{"formula": "one Al adatom on free-standing monolayer 1T-PtSe2 with one Pt vacancy", "xc": "RPBE on r²SCAN+rVV10 geometries", "remark": "the same calculation in r2SCAN+rVV10 missed its lab check", "ΔETS for atom permeation, referenced to the gas-phase atom [eV]": -1.81, "energy difference between the penetration transition state and an adatom on the pristine sheet, positive if the transition state is higher [eV]": -0.37}